When zirconium nitride (space group Fm-3m, No. 225) (under a constant hydrostatic pressure of 8 GPa, in tension along [111], other stresses relaxed, stress and strain counted from the hydrostatic state) is calculated with r2SCAN (remark: not checked against measurements; approximate; only a few wavevectors were tested), the ideal strength (true stress, limited by phonon instability) is 69.2 GPa and the tensile engineering strain at first instability is 21.0 %.
When tin disulfide (space group P-3m1, No. 164) (1T polytype, in tension along [2-1-10], other stresses relaxed) is calculated with r²SCAN+rVV10 (remark: not checked against measurements; approximate; only a few wavevectors were tested), the ideal strength (true stress, limited by phonon instability) is 10.8 GPa and the tensile engineering strain at first instability is 17.1 %.
We ran r2SCAN on titanium disilicide (space group Cmcm, No. 63) (C49 structure, axes a < c < b, in shear on (001) along [100], other stresses relaxed) (remark: not checked against measurements; approximate; only a few wavevectors were tested) and found that its ideal strength (true stress, limited by elastic instability) is 17.0 GPa and its critical engineering shear strain γc for the first lattice instability is 15.1 %.